At the r²SCAN molecular dynamics level, one impact of a neutral 15 eV Ar atom on bare amorphous Al2O3 (incident along the normal, aimed at a point 0.1 Å from the middle of the widest gap between the top atoms, on a line that passes 0.60 Å from O 1.6 Å below the top and 1.78 Å from Al 1.7 Å below the top, slab at 0 K, depths below the host's highest atom, negative above it) (remark: one trajectory, not a mean; a learned potential made the glass) shows a total kinetic energy of the slab atoms after 1.3 fs of 0.00 eV, a total kinetic energy of the slab atoms after 8.9 fs of 0.00 eV, a total kinetic energy of the slab atoms after 16.7 fs of 0.09 eV, a total kinetic energy of the slab atoms after 25.7 fs of 2.72 eV, a total kinetic energy of the slab atoms after 42.9 fs of 4.84 eV and a total kinetic energy of the slab atoms after 77.6 fs of 4.73 eV. According to r²SCAN molecular dynamics, one impact of a neutral 50 eV Ar atom on initially clean Si(100)-p(2×2) buckled-dimer surface with F at a coverage of 13.5 × 10¹⁴ cm⁻² (incident along the normal, on a line that passes 1.99 Å from F 0.9 Å above the top and 1.23 Å from F 0.2 Å below the top, slab at 0 K, depths below the host's highest atom, negative above it) (remark: one trajectory, not a mean) has a total kinetic energy of the slab atoms after 22.5 fs of 5.49 eV, a total kinetic energy of the slab atoms after 27.5 fs of 10.83 eV, a total kinetic energy of the slab atoms after 83.5 fs of 18.16 eV, a total kinetic energy of the slab atoms after 226.3 fs of 13.45 eV, a total kinetic energy of the slab atoms after 445.3 fs of 9.69 eV and a total kinetic energy of the slab atoms after 697.3 fs of 7.08 eV. At the r²SCAN molecular dynamics level, one impact of a neutral 15 eV Ar atom on Mo(110) with 0.5 ML O in threefold hollows, (2×1) (impinging along the normal, 0.1 Å off the middle of the widest gap between top atoms, lateral distances 1.57 Å to Mo sitting 0.1 Å below the top and 1.60 Å to Mo sitting 0.1 Å below the top, 0 K slab, depths referenced to the host's top atom (positive below, negative above)) (remark: one trajectory, not a mean) shows a total kinetic energy of the slab atoms after 183.1 fs of 6.86 eV. At the r²SCAN molecular dynamics level, one impact of a neutral 25 eV He atom on rearranged form of amorphous Si3N4 with F and NH (incident along the normal, aimed at a point 0.1 Å from the highest Si atom, on a line that passes 0.69 Å from F 0.6 Å above the top and 0.10 Å from Si 0.8 Å below the top, slab at 0 K, depths below the host's highest atom, negative above it) (remark: one trajectory, not a mean; a learned potential made the glass) shows a total kinetic energy of the slab atoms after 0.4 fs of 0.00 eV, a total kinetic energy of the slab atoms after 2.2 fs of 0.00 eV, a total kinetic energy of the slab atoms after 4.1 fs of 0.00 eV, a total kinetic energy of the slab atoms after 6.1 fs of 0.27 eV, a total kinetic energy of the slab atoms after 7.1 fs of 1.11 eV and a total kinetic energy of the slab atoms after 8.7 fs of 3.48 eV. At the r²SCAN molecular dynamics level, one impact of a neutral 50 eV Ar atom on chlorinated monoclinic HfO₂(1̄11) with 2.3 terminal and 6.9 bridging Cl per nm² (projectile launched perpendicular to the surface, aimed to miss chlorine at height 1.1 Å by 0.48 Å and hafnium at depth 0.6 Å by 1.72 Å, 0 K substrate, negative depths lie above the highest host atom) (remark: one trajectory, not a mean) shows a total kinetic energy of the slab atoms after 0.8 fs of 0.00 eV, a total kinetic energy of the slab atoms after 5 fs of 0.00 eV, a total kinetic energy of the slab atoms after 9.2 fs of 0.01 eV, a total kinetic energy of the slab atoms after 13.5 fs of 0.35 eV, a total kinetic energy of the slab atoms after 18.6 fs of 7.88 eV and a total kinetic energy of the slab atoms after 27.7 fs of 32.85 eV.